Calculated properties

PBEsol run on V2W (Fd-3m), Mo substituting for V, 1 in 16 finished: density of states within about 0.4 eV of the Fermi level = 0.773 states/eV per atom
optB88-vdW run on W3Si5C8 (Pm, #6) finished: density of states within about 0.4 eV of the Fermi level = 0.362 states/eV per atom
HSE06 run on intermetallic Ag5Zn2Ga4 (C2/m, #12) finished: density of states within about 0.4 eV of the Fermi level = 0.232 states/eV per atom
HSE06 run on Hf6NS (P-31c, #163), neutral Kr interstitial, supercell size: 32 atoms finished: density of states within about 0.4 eV of the Fermi level = 0.355 states/eV per atom
LDA run on molybdenum platinum silicide MoPt2Si3 (Pmc2_1, #26), neutral Pt vacancy (10-fold site), supercell size: 24 atoms finished: density of states within about 0.4 eV of the Fermi level = 0.274 states/eV per atom
r2SCAN run on gold tin antimonide AuSnSb (F-43m, #216) (remark: doubtful) finished: density of states within about 0.4 eV of the Fermi level = 0.465 states/eV per atom
HISS run on intermetallic RhPtPdSn (Pmmm, #47), neutral Pt antisite on the Sn site, supercell size: 32 atoms finished: density of states within about 0.4 eV of the Fermi level = 0.667 states/eV per atom
BEEF-vdW run on TiWP2 (P-3m1), neutral Ti vacancy, 36-atom cell finished: density of states within about 0.4 eV of the Fermi level = 0.495 states/eV per atom
SOGGA run on Cu3AsS2Se2 (Fmm2, #42) finished: density of states within about 0.4 eV of the Fermi level = 0.329 states/eV per atom
r2SCAN run on indium tin antimonide InSn2Sb3 (I4/mmm, #139) (remark: doubtful) finished: density of states within about 0.4 eV of the Fermi level = 0.450 states/eV per atom
r2SCAN run on NbPt7 (C2/m), neutral Nb-on-Pt antisite (next to 12 Pt), 32-atom cell finished: density of states within about 0.4 eV of the Fermi level = 0.663 states/eV per atom
HSE06 run on iron cobalt nickel boride Fe3Co4NiB4 (Amm2, #38), Cr substituting for Fe (next to 4 B, 6 Co, 4 Fe and 1 Ni), 1 out of 9 finished: density of states within about 0.4 eV of the Fermi level = 0.266 states/eV per atom, spin polarisation near the Fermi level = -23.36 %, net spin moment of the cell = 42.63 μB, largest spin moment on one atom = 2.877 μB
BEEF-vdW run on intermetallic TiAuZnGa (Pmmm, #47), Mg substituting for Zn, 1 out of 8 finished: density of states within about 0.4 eV of the Fermi level = 0.634 states/eV per atom
BLYP run on NbWAl10 (P312), Hg substituting for Al (site 2 of 5), 1 in 40 finished: density of states within about 0.4 eV of the Fermi level = 0.408 states/eV per atom
r2SCAN run on 211 MAX phase AlV2C, Si substituting for vanadium, 1 out of 16 finished: density of states within about 0.4 eV of the Fermi level = 0.523 states/eV per atom
rVV10 run on hafnium telluride Hf3Te2 (I4/mmm, #139), Gd substituting for Hf (10-fold site), 1 out of 15 finished: density of states within about 0.4 eV of the Fermi level = 0.723 states/eV per atom, spin polarisation near the Fermi level = -1.86 %, net spin moment of the cell = 7.153 μB, largest spin moment on one atom = 7.135 μB
r2SCAN+D3(BJ) run on V2W2S5Te3 (Pm, #6), neutral W antisite on the vanadium site (5-fold site), supercell size: 24 atoms finished: density of states within about 0.4 eV of the Fermi level = 0.426 states/eV per atom
PBEsol run on intermetallic Pd5Ni (C2/m, #12) finished: density of states within about 0.4 eV of the Fermi level = 1.546 states/eV per atom, spin polarisation near the Fermi level = -35.82 %, shear modulus (Hill average) = 67.26 GPa, Young's modulus (Hill average) = 181.8 GPa, largest spin moment on one atom = 0.972 μB, Poisson's ratio (Hill average) = 0.351
vdW-DF2 run on palladium boride Pd2B (Pnnm, #58) finished: density of states within about 0.4 eV of the Fermi level = 0.304 states/eV per atom
r2SCAN run on SrIrGe3 (Fmm2) finished: density of states within about 0.4 eV of the Fermi level = 0.356 states/eV per atom
BEEF-vdW run on Ti2CoIn (P-1) finished: density of states within about 0.4 eV of the Fermi level = 0.902 states/eV per atom
HSE06 run on Pd6SiSb2 (P31m, #157) finished: density of states within about 0.4 eV of the Fermi level = 0.272 states/eV per atom
mBEEF run on IrSrBN (P4/nmm, #129), P substituting for N, 1 out of 8 finished: density of states within about 0.4 eV of the Fermi level = 0.483 states/eV per atom
r2SCAN run on La3PdCu3 (C2) finished: density of states within about 0.4 eV of the Fermi level = 0.790 states/eV per atom